DFT results

AgCrSnS3 (space group Cmcm) was studied in DFT-HSE06, where its clamped-ion dielectric permittivity ε(∞) equals 9.61, its index of refraction equals 3.10, its refractive index anisotropy (Δn) equals 0.260, its below-gap reflectance equals 0.262 and its electronic polarisability equals 22.4 Å³ per formula unit. Within DFT-HSE06, tetragonal double perovskite Ba2HoTaO6 is found to have a clamped-ion dielectric permittivity ε(∞) of 4.07, an index of refraction of 2.02, a refractive index anisotropy (Δn) of 0.007, a below-gap reflectance of 0.114 and an electronic polarisability of 18.1 Å³ per formula unit. Within r²SCAN+U and HSE06, Fe2B2O5 (space group P-1) is found to have a clamped-ion dielectric permittivity ε(∞) of 3.22, an ionic part of the relative permittivity of 5.44, an index of refraction of 1.80, a refractive index anisotropy (Δn) of 0.113, a below-gap reflectance of 0.081 and an electronic polarisability of 9.26 Å³ per formula unit. Within DFT-HSE06, Pd(SeO3)2 (space group P21/c) is found to have a clamped-ion dielectric permittivity ε(∞) of 4.85, an index of refraction of 2.20, a refractive index anisotropy (Δn) of 0.260, a below-gap reflectance of 0.141 and an electronic polarisability of 17.4 Å³ per formula unit. La2TiVO6 (space group P2_1/c) was studied in r²SCAN+U and HSE06, where its clamped-ion dielectric permittivity ε(∞) equals 6.01, its ionic part of the relative permittivity equals 22.6, its index of refraction equals 2.45, its refractive index anisotropy (Δn) equals 0.015, its below-gap reflectance equals 0.177 and its electronic polarisability equals 18.6 Å³ per formula unit. GaCrWO6 (space group P4_2nm) was studied in DFT-HSE06, where its clamped-ion dielectric permittivity ε(∞) equals 5.18, its index of refraction equals 2.28, its refractive index anisotropy (Δn) equals 0.125, its below-gap reflectance equals 0.152 and its electronic polarisability equals 13.0 Å³ per formula unit. Within DFT-HSE06, RbAuSe (space group Cmcm) is found to have a clamped-ion dielectric permittivity ε(∞) of 4.40, an index of refraction of 2.10, a refractive index anisotropy (Δn) of 0.458, a below-gap reflectance of 0.126 and an electronic polarisability of 11.9 Å³ per formula unit. Within r²SCAN and r²SCAN+rVV10, MgZnSe2 (space group Pmn21) is found to have a clamped-ion dielectric permittivity ε(∞) of 5.19, an ionic part of the relative permittivity of 2.71, an index of refraction of 2.28, a refractive index anisotropy (Δn) of 0.029, a below-gap reflectance of 0.152 and an electronic polarisability of 13.5 Å³ per formula unit.